DFT (r2SCAN) gives Ca₂ZrNi₉ [R-3m] a plasma frequency of 2.94 eV, a rms Fermi velocity of 2.58 ×10⁵ m/s, a resistivity times mean free path of 16.0 ×10⁻¹⁶ Ω m², a lowest plasma frequency of 2.77 eV, a highest plasma frequency of 3.02 eV and a resistivity times mean free path along best axis of 15.3 ×10⁻¹⁶ Ω m². DFT (r2SCAN) gives Ba2Zn15Al2 [R-3m] a plasma frequency of 3.45 eV, a rms Fermi velocity of 6.66 ×10⁵ m/s, a resistivity times mean free path of 30.0 ×10⁻¹⁶ Ω m², a lowest plasma frequency of 3.23 eV, a highest plasma frequency of 3.84 eV and a resistivity times mean free path along best axis of 24.2 ×10⁻¹⁶ Ω m².